Task: estimate the PET-OMAD-S (machine-learned potential) result for 15R-zinc sulfide (uniaxially strained by -3% along [1-100]).
Answer: strain-induced change in total energy 5.176 meV per atom and uniaxial normal stress (compression negative) -2.787 GPa

Task: estimate the DFT (LDA) result for RbGaH4 (F-43m) (+1% biaxial strain in the (111) plane, other dimensions held).
Answer: strain-induced change in total energy 0.330 meV per atom and mean in-plane normal stress in the tension-positive convention 0.324 GPa

Q: What does SG4 give for TiGeO<sub>4</sub> (I-4m2, No. 119) (-3.6% biaxial strain parallel to (110))?
A: The strain-induced change in total energy is 24.08 meV per atom and the mean in-plane normal stress in the tension-positive convention is -9.621 GPa.

Q: What does r2SCAN+D3(BJ) give for WMo3Se8 (P-6m2) (+1.5% uniaxial strain along [11-20], other dimensions held)?
A: The strain-induced change in total energy is 2.634 meV per atom and the uniaxial normal stress (compression negative) is 2.697 GPa.

Task: estimate the DFT (LDA) result for In<sub>6</sub>NP<sub>4</sub>As (R3, No. 146) (-2% biaxial strain parallel to (0001)).
Answer: strain-induced change in total energy 9.161 meV per atom and mean in-plane normal stress in the tension-positive convention -3.232 GPa

Task: estimate the DFT-HSE06 result for SnGa<sub>2</sub>Ni<sub>2</sub> (P-3m1, No. 164) (-1.5% biaxial strain parallel to (0001)) (remark: doubtful).
Answer: strain-induced change in total energy 5.148 meV per atom

Q: What does PET-OMAD-S (machine-learned potential) give for Al<sub>2</sub>CO (aluminum monoxycarbide) (I-42d, No. 122) (uniaxially strained by +1% along [100])?
A: The strain-induced change in total energy is 0.352 meV per atom and the uniaxial normal stress (compression negative) is 0.959 GPa.

Q: What does DFT-PBEsol give for 2H delafossite copper aluminum oxide (uniaxially strained by -4.5% along [1-100])?
A: The strain-induced change in total energy is 19.20 meV per atom and the uniaxial normal stress (compression negative) is -13.35 GPa.

Task: estimate the DFT (LDA) result for rock salt calcium oxide (Fm-3m, No. 225) (uniaxially strained by -1.5% along [110]).
Answer: strain-induced change in total energy 2.023 meV per atom and uniaxial normal stress (compression negative) -3.247 GPa

Task: estimate the DFT-r2SCAN result for ScGaN2 (P2/m) (+1.2% biaxial strain in the (100) plane).
Answer: strain-induced change in total energy 4.128 meV per atom and mean in-plane normal stress in the tension-positive convention 5.143 GPa

Q: What does DFT (LDA) give for CaGe<sub>3</sub>S<sub>4</sub> (Pm, No. 6) (+1.2% biaxial strain parallel to (010)) (remark: doubtful: the cells may differ in a second way, such as a distortion that only some of them made, so their differences needn't come from the stated change)?
A: The strain-induced change in total energy is -2.983 meV per atom.

Task: estimate the DFT-r2SCAN result for Li3Tl2Br5 (C2/m) (-0.5% biaxial strain in the (001) plane).
Answer: strain-induced change in total energy 0.174 meV per atom and mean in-plane normal stress in the tension-positive convention -0.200 GPa

Task: estimate the WC result for cubic AlLiK<sub>2</sub>H<sub>6</sub> (+0.8% biaxial strain parallel to (001)).
Answer: strain-induced change in total energy 0.202 meV per atom and mean in-plane normal stress in the tension-positive convention 0.487 GPa

Task: estimate the DFT-r2SCAN result for CsRbLiRhBr6 (P3m1) (+3% biaxial strain in the (11-20) plane).
Answer: strain-induced change in total energy 4.527 meV per atom and mean in-plane normal stress in the tension-positive convention 0.716 GPa

Q: What does DFT-r2SCAN give for NbTaHfC<sub>3</sub> (P3m1, No. 156) (biaxially strained by +2.4% in the (11-20) plane, cell otherwise fixed) (remark: doubtful: two programs disagree under PBEsol)?
A: The strain-induced change in total energy is 28.45 meV per atom.

Q: What does DFT-r2SCAN give for cubic Hf3N4 (I-43d) (+3% uniaxial strain along [110])?
A: The strain-induced change in total energy is 6.462 meV per atom and the uniaxial normal stress (compression negative) is 5.436 GPa.

Q: What does DFT-PBEsol give for CdBaOSe (P6<sub>3</sub>mc, No. 186) (+0.75% biaxial strain parallel to (0001))?
A: The strain-induced change in total energy is 0.773 meV per atom and the mean in-plane normal stress in the tension-positive convention is 0.710 GPa.

Q: What does MACE-MPA-0 (machine-learned potential) give for tetragonal zircon bismuth vanadate (I4<sub>1</sub>/amd, No. 141) (uniaxially strained by +0.8% along [100])?
A: The strain-induced change in total energy is 0.449 meV per atom and the uniaxial normal stress (compression negative) is 1.199 GPa.

Q: What does PET-OMat-S (machine-learned potential) give for L12 Pt3Ag (Pm-3m) (+0.8% uniaxial strain along [001])?
A: The strain-induced change in total energy is 0.308 meV per atom and the uniaxial normal stress (compression negative) is 0.783 GPa.

Q: What does SevenNet-l3i5 (machine-learned potential) give for Eu<sub>2</sub>O<sub>2</sub>Se (P-3m1, No. 164) (uniaxially strained by -3% along [11-20])?
A: The strain-induced change in total energy is 3.918 meV per atom and the uniaxial normal stress (compression negative) is -2.122 GPa.

Q: What does DFT-r2SCAN give for alpha-bismuth oxide (P2<sub>1</sub>/c, No. 14) (-0.8% biaxial strain parallel to (001))?
A: The strain-induced change in total energy is 0.791 meV per atom and the mean in-plane normal stress in the tension-positive convention is -0.961 GPa.

Task: estimate the DFT-PBEsol result for AlBNAs (R3m, No. 160) (-2% biaxial strain parallel to (11-20)).
Answer: strain-induced change in total energy 11.98 meV per atom and mean in-plane normal stress in the tension-positive convention -7.825 GPa

Q: What does WC give for YKS<sub>2</sub> (R-3m, No. 166) (+2% biaxial strain parallel to (11-20))?
A: The strain-induced change in total energy is 6.064 meV per atom and the mean in-plane normal stress in the tension-positive convention is 1.868 GPa.

Task: estimate the DFT-PBEsol result for InScS<sub>2</sub> (R3m, No. 160) (-1.2% biaxial strain parallel to (0001)).
Answer: strain-induced change in total energy 2.270 meV per atom and mean in-plane normal stress in the tension-positive convention -1.358 GPa

Q: What does DFT-r2SCAN give for AgZnPO<sub>4</sub> (silver zinc phosphate) (I-4, No. 82) (+0.8% biaxial strain parallel to (001))?
A: The strain-induced change in total energy is 0.295 meV per atom and the mean in-plane normal stress in the tension-positive convention is 0.423 GPa.

Q: What does PET-MAD-S 1.6 (machine-learned potential) give for TaNi2Al (Fm-3m) (-0.5% biaxial strain in the (001) plane)?
A: The strain-induced change in total energy is 0.336 meV per atom and the mean in-plane normal stress in the tension-positive convention is -0.794 GPa.

Q: What does PET-OMAD-S (machine-learned potential) give for Na3TeF (Pm-3m) (+3.6% uniaxial strain along [111], other dimensions held)?
A: The strain-induced change in total energy is 4.200 meV per atom and the uniaxial normal stress (compression negative) is 1.748 GPa.

Task: estimate the DFT-r2SCAN result for Cd<sub>3</sub>Mg<sub>2</sub>SSe<sub>4</sub> (R3m, No. 160) (+1.5% biaxial strain parallel to (0001)).
Answer: strain-induced change in total energy 3.377 meV per atom and mean in-plane normal stress in the tension-positive convention 1.316 GPa

Q: What does DFT (LDA) give for Al<sub>3</sub>InSbAs<sub>3</sub> (P3m1, No. 156) (-3% biaxial strain parallel to (10-10))?
A: The strain-induced change in total energy is 19.29 meV per atom and the mean in-plane normal stress in the tension-positive convention is -4.115 GPa.

Task: estimate the PET-OMat-S (machine-learned potential) result for B1 aluminum nitride (-2.4% biaxial strain parallel to (001)).
Answer: strain-induced change in total energy 13.81 meV per atom and mean in-plane normal stress in the tension-positive convention -11.93 GPa

Task: estimate the CHGNet 0.3.0+D3(BJ) (machine-learned potential) result for Be<sub>2</sub>MgSeS<sub>2</sub> (Cc, No. 9) (uniaxially strained by +2.4% along [001]).
Answer: strain-induced change in total energy 1.963 meV per atom and uniaxial normal stress (compression negative) 1.577 GPa

Task: estimate the DFT-PBEsol result for Cd2Zn4SeS5 (P1) (+1% uniaxial strain along [001]).
Answer: strain-induced change in total energy 0.504 meV per atom and uniaxial normal stress (compression negative) 0.759 GPa